## PaAcSr2N4 (P2/m, No. 10)
DFT-HSE06 results
calculated smallest direct gap: 1.58 eV
calculated fundamental gap including spin–orbit effects: 1.29 eV
calculated lowest direct bandgap including spin-orbit interaction: 1.34 eV

## PuSmK2Te4 (P2/m, No. 10)
DFT-HSE06 results
remark: 4f levels left out
calculated smallest direct gap: 1.88 eV

## Li2Tl2PaSe4 (C2/m)
DFT-HSE06 results
calculated smallest direct gap: 2.07 eV

## AgCuSe (Cm)
r²SCAN+rVV10 results
calculated smallest direct gap: 0.55 eV

## C15H14BrCuN3O2 (P-1, No. 2)
DFT-HSE06 results
calculated smallest direct gap: 3.38 eV

## Cu2CsBrCl2 (P21/m, No. 11)
r²SCAN+rVV10 results
calculated smallest direct gap: 2.15 eV

## Rb2CdI2Cl2 (Ama2)
r²SCAN+rVV10 results
calculated smallest direct gap: 3.91 eV
calculated fundamental gap including spin–orbit effects: 3.65 eV

## RaHCl (P4/nmm)
r²SCAN+rVV10 results
calculated smallest direct gap: 3.91 eV
calculated fundamental gap including spin–orbit effects: 3.84 eV

## CsSb2O8P (C2/m, No. 12)
DFT-HSE06 results
calculated smallest direct gap: 4.25 eV
calculated fundamental gap including spin–orbit effects: 4.14 eV
calculated lowest direct bandgap including spin-orbit interaction: 4.26 eV

## ScPSe3S (P-1, No. 2)
DFT-HSE06 results
calculated smallest direct gap: 2.09 eV
calculated fundamental gap including spin–orbit effects: 2.04 eV

## PtSrF6 (R-3m, No. 166)
DFT-HSE06 results
calculated smallest direct gap: 4.87 eV
calculated fundamental gap including spin–orbit effects: 4.54 eV
calculated lowest direct bandgap including spin-orbit interaction: 4.58 eV

## KNiAsO4 (R-3)
DFT-HSE06 results
calculated smallest direct gap: 4.81 eV

## LuNaK2P2 (Ibam, No. 72)
r²SCAN+rVV10 results
calculated smallest direct gap: 2.01 eV

## Mn6O5F7 (P1, No. 1)
DFT-HSE06 results
calculated smallest direct gap: 2.00 eV

## Rb2CdH4 (Pnma)
DFT-r2SCAN results
calculated smallest direct gap: 4.38 eV

## C7H15B10N (P-1, No. 2)
DFT-HSE06 results
calculated smallest direct gap: 5.32 eV
calculated fundamental gap including spin–orbit effects: 5.29 eV